Computed values

Q: What does DFT (PBEsol) give for Ti_Hf in hafnium tantalum niobium nitride (HfTa2NbN4) in No. 187 (1 out of 4)?
A: The unit-cell parameter a is 2.974 Å, the c lattice constant is 10.99 Å, the doped-site bond distance d_avg, averaged over the 6 nearest neighbours is 2.199 Å and the ΔV_atom/V_atom is -1.055 %.

Task: estimate the PBE+D3(BJ) result for neutral V_Bi (site 4 of 4) in Bi4InSbTe9 in No. 1 (supercell size: 30 atoms).
Answer: mean outward displacement of first-shell atoms from the defect site -0.033 Å and largest atomic shift in the host crystal 0.508 Å